Within r2SCAN+rVV10, TiCoNi2Sb4 [P2/m] is found to have a magnetic moment of 0.00 μ_B/atom.

Within r2SCAN+rVV10, monoclinic RuVO₅ [P2₁/c] is found to have a largest atom-resolved magnetic moment of 0.96 μB and an energy by which FM order is favored over the best competing order of -118 meV per magnetic atom.

Al3C2 [R-3m] (no spin) was studied in DFT (r2SCAN), where its density ρ equals 2.89 g/cm³, its cohesive energy per atom equals 5.37 eV/atom and its N(E_F) equals 0.031 per eV per atom.

rhombohedral Ga₂Sb₂Se₃ [R3m] was studied in r2SCAN+D4, where its magnetic moment equals 0.00 μ_B/atom.

Within DFT (r2SCAN), orthorhombic NaMn₃CrSe₅ [Ama2] is found to have an E_f of -0.95 eV/atom.

Within DFT (PBEsol), orthorhombic FeCoB [Fmmm] is found to have a density ρ of 8.16 g/cm³ and a N(E_F) of 0.74 per eV per atom.

cubic Ba₂Sn [Fm3̄m] was studied in hybrid DFT (HSE06), where its calculated band-gap energy equals 0.53 eV.

orthorhombic La₄CuTi₂O₁₁ [Amm2] was studied in hybrid DFT (HSE06), where its largest atom-resolved magnetic moment equals 0.65 μB, its volume magnetization μ_0M equals 0.00 T and its energy by which FM order is favored over the best competing order equals -194 meV per magnetic atom.

orthorhombic SrPd₂Bi [Pmmn] was studied in r2SCAN+rVV10, where its bulk modulus K equals 49 GPa.

SrAg5Bi3 [P1] was studied in DFT (r2SCAN), where its density ρ equals 8.89 g/cm³, its decomposition energy ΔE_d (compound minus competing phases) equals 33 meV/atom, its cohesive energy per atom equals 2.76 eV/atom and its N(E_F) equals 0.19 per eV per atom.

Within DFT (r2SCAN), hexagonal Ce₂ReIr₃ [P6₃/mmc] (NM calculation) is found to have an E_f of -0.65 eV/atom.

Within DFT (r2SCAN), the (111) facet of tetragonal Na₄CdOF₄ [P4/mmm] is found to have a γ_surf of 0.53 J/m².